Simulation summary

| Formula | Space group | System | Method | Remark | Result |
|---|---|---|---|---|---|
| beta-Al2TiO5 | Cmcm | Pd substituting for Al, 12.5% Pd | PBEsol+DMFT | - | maximum dynamically screened moment of a d shell in the paramagnetic state 0.753 μB; maximum instantaneous local moment of a d shell 1.181 μB |
| MoNi8 | I4/mmm | - | HISS | - | calculated band gap E_g 0.00 eV |
| orthorhombic perovskite yttrium scandate | - | Cr atom occupying a Sc lattice site (CrSc), substituted fraction x = 1/8 | HSE | - | substitution energy 3.33 eV |
| V2TiMoS8 | Pmm2 | Pb substituting for V (site 2 of 2), 1 in 4 | r²SCAN+D3(BJ) | - | a 3.293 angstrom; b lattice parameter 11.85 angstrom; c-axis length 5.812 angstrom; average bond length at the dopant site (6 nearest neighbors) 2.634 angstrom; volume change per atom 6.142 % |
| Ba3SrAu6 | Amm2 | - | PET-OMAD-S (machine-learned potential) | - | polycrystalline transverse sound velocity 1.195 km s⁻¹; θ_D^el 130.5 K |
| Ca3Zn4 | Immm | - | MACE-MPA-0 (machine-learned potential) | - | bulk modulus 33 GPa |
| AuAg4Al | Cmmm | - | r²SCAN+D4+SOC | - | near-Fermi-level density of states (DOS, window half-width ≈ 0.4 eV) 0.282 states/eV per atom |
| Au3Ag7 | C2/m | (110) surface, 7.8 Å thick film | HSE | - | WF 4.14 eV |
| C40 TiSi2 | P6222 | (11-20) surface, 6.2 Å film | GGA-PBEsol | - | near-Fermi-level density of states (DOS, window half-width ≈ 0.2 eV) 0.709 states/eV per atom |
| RbCO | Fmmm | - | HSE | - | volumetric mass density 3.309 g cm⁻³; average nearest-neighbor distance 1.777 angstrom; average distance between Rb and its 9 nearest neighbours 3.041 angstrom |
| SrPb2O2Br2 | P-1 | - | B1WC | - | calculated band gap E_g 3.39 eV |
| Ba2PbRuO6 | I4/m | neutral O vacancy defect (VO) (6-fold site), supercell size: 30 atoms | r²SCAN+rVV10 | - | near-Fermi-level density of states (DOS, window half-width ≈ 0.4 eV) 0.128 states/eV per atom; spin polarization near the Fermi level 42.54 %; total magnetic moment per cell 8.572 μB; highest spin moment of any atom 1.788 μB |
| ordered GeSe0.5Te0.5 | - | Br atom occupying a Se lattice site (BrSe) in a sheet, +0.75% in-plane biaxial strain, 25% Br doping | vdW-DF-cx | doubtful | WF 3.54 eV |
| tetragonal zircon BiVO4 | I41/amd | Y substituting for V, 1 in 6 | GGA-PBEsol | - | substitution energy 3.06 eV |
| Zr2MoSi6 | C222 | neutral Zr vacancy, 36-atom cell, from the pure elements | rMS-RPBEl | doubtful: it includes the strain energy of another functional's geometry | energy of formation 4.21 eV |
| HfPdIn | P-62m | (10-10) surface, 13.1 Å thick film | r²SCAN | - | average nearest-neighbor distance 2.739 angstrom; separation of the film's two opposite outermost atomic planes 11.23 angstrom; shortest interatomic distance 2.696 angstrom |